First-principles data

vdW-DF gives WRuNi2 (Cmmm, orthorhombic) a density of states within about 0.4 eV of the Fermi level of 0.757 states/eV per atom.
hybrid DFT (HSE06) gives CrFe2ScN (P4/mmm, tetragonal) (on the lattice of MoFe2ScN) a density of states within about 0.4 eV of the Fermi level of 0.352 states/eV per atom, a spin polarisation near the Fermi level of -23.11 % and a largest spin moment on one atom of 3.004 μB.
hybrid DFT (HSE06) predicts that TaNb2Mo3 (P2/m, monoclinic) has a density of states within about 0.4 eV of the Fermi level of 0.613 states/eV per atom.
DFT (r2SCAN) gives Hf3ZrPd6Ag2 (I4mm) a density of states within about 0.4 eV of the Fermi level of 0.388 states/eV per atom, a highest zone-centre vibration of the computed cell of 194.8 cm⁻¹ and an energy of mixing from Hf2Pd3Ag and Zr2Pd3Ag in the P4mm structure of -0.259 meV/atom.
DFT (r2SCAN) gives Mg2TiPb (C2/m, monoclinic) a density of states within about 0.4 eV of the Fermi level of 0.629 states/eV per atom.
r2SCAN+D3(BJ)-ATM+SOC gives HfZrV2Sn2 (Cmcm, orthorhombic) a density of states within about 0.4 eV of the Fermi level of 0.621 states/eV per atom.
DFT (r2SCAN) gives TaRh2 (P-1, triclinic) a density of states within about 0.4 eV of the Fermi level of 0.574 states/eV per atom.
DFT (PBEsol) predicts that HfMoSn2S8 (C2/m) (at 2 GPa) has a density of states within about 0.4 eV of the Fermi level of 0.440 states/eV per atom.
optB88-vdW gives manganese mononitride (MnN) (I4/mmm, tetragonal) a density of states within about 0.4 eV of the Fermi level of 0.554 states/eV per atom and a largest spin moment on one atom of 2.994 μB. As measured, MnN (θ, tetragonally distorted rocksalt, I4/mmm) has an ordered moment of 3.3 μB (for Mn, 298 K, neutron powder diffraction).
rSCAN predicts that AgPd2Sn (P4/mmm, tetragonal) has a density of states within about 0.4 eV of the Fermi level of 0.421 states/eV per atom.
SCAN gives BaCu2O3 (Cmmm) a density of states within about 0.4 eV of the Fermi level of 0.295 states/eV per atom.
DFT (PBEsol) predicts that HfIn3N4 (Pm-3m) has a density of states within about 0.4 eV of the Fermi level of 0.253 states/eV per atom, a shear modulus (Hill average) of 68.61 GPa, a Young's modulus (Hill average) of 183.1 GPa, a highest zone-centre vibration of the computed cell of 469.6 cm⁻¹, an energy of mixing from HfN and InN in the Fm-3m structure of 154.4 meV/atom and a Poisson's ratio (Hill average) of 0.334.
DFT (r2SCAN) gives ZrTaMo3 (Fmm2, orthorhombic) a density of states within about 0.4 eV of the Fermi level of 0.788 states/eV per atom.
DFT (PBEsol) predicts that Zr3Cu2AuGa3Sn3 (P-1, triclinic) has a density of states within about 0.4 eV of the Fermi level of 0.384 states/eV per atom, a shear modulus (Hill average) of 51.20 GPa, a Young's modulus (Hill average) of 133.9 GPa, a highest zone-centre vibration of the computed cell of 236.3 cm⁻¹, an energy of mixing from ZrAuGaSn and ZrCuGaSn in the Pmmm structure of 5.362 meV/atom and a Poisson's ratio (Hill average) of 0.308.
DFT (PBEsol) predicts that TaW2Ti (Imm2, orthorhombic) has a density of states within about 0.4 eV of the Fermi level of 0.902 states/eV per atom.
DFT (LDA) gives Mg2ScAg (P4/mmm, tetragonal) a density of states within about 0.4 eV of the Fermi level of 0.744 states/eV per atom.